Simulation summary

Formula, Space group, Functional, E_f [eV per atom]
Cs2AmO4, I4/mmm, r2SCAN, -2.12
orthorhombic La3Ir2Ga3, "Cmcm, #63", r2SCAN, -0.81
tetragonal YGeSe, "P4/nmm, #129", r2SCAN, -1.36
monoclinic SrAlSn3, "C2/m, #12", r2SCAN, -0.23
tetragonal TiVAl2, "P4/mmm, #123", r2SCAN, -0.39
monoclinic C10H5BrCl2N2, "P21, #4", r2SCAN+rVV10, 0.03
ZnNiMnO(PO4)2, Pnma, r2SCAN+U, -2.07
monoclinic HgScI3, "C2/m, #12", r2SCAN+rVV10, -1.05
trigonal NaLaEuF6, "P3, #143", r2SCAN, -4.04
trigonal Rb3Li2PuBr9, "P-3m1, #164", r2SCAN+U, -1.81
cubic TiVCoAl, "F-43m, #216", r2SCAN, -0.41
Cd2MnSbO6, C2/m, r2SCAN+U, -1.65
NdGdZn2As2O2, P4mm, r2SCAN, -2.00
triclinic Sr2ScWO6, "P-1, #2", r2SCAN+U, -3.18
Mg3MnNi8, R3m, r2SCAN, -0.16
tetragonal Pd2Au6Sn, "P42/mnm, #136", r2SCAN, -0.14
cubic TaTl3Po4, "I-43m, #217", r2SCAN+rVV10, -0.15
monoclinic Ca6S5, "C2/m, #12", r2SCAN+rVV10, -2.21
monoclinic SrYb(CN2)Cl2, "Cm, #8", r2SCAN, -1.75
monoclinic Sr4AgSn, "C2/c, #15", r2SCAN, -0.39
trigonal CsNaNpCl6, "P-31c, #163", r2SCAN+rVV10, -2.25
monoclinic Sc4Fe2In5, "P2/m, #10", r2SCAN, -0.34
orthorhombic CaCuSn2, "Immm, #71", r2SCAN, -0.38
hexagonal CaMgIn, "P63/mmc, #194", r2SCAN, -0.40
tetragonal Ca2RhPt4Ge3, "P-4m2, #115", r2SCAN, -0.74
tetragonal CeRhSi3, "I4mm, #107", r2SCAN, -0.85
RaCe2MnS5, I4/mcm, r2SCAN, -2.15
tetragonal V2Fe3Al, "P4/mmm, #123", r2SCAN, -0.14
cubic Hf4Ir7Ge6, "Im-3m, #229", r2SCAN, -0.79
rhombohedral Sr3LuCrO6, "R-3c, #167", r2SCAN+U, -3.17
cubic Pd2CuZn, "Fm-3m, #225", r2SCAN, -0.42
NbCoRh, Ima2, r2SCAN, -0.26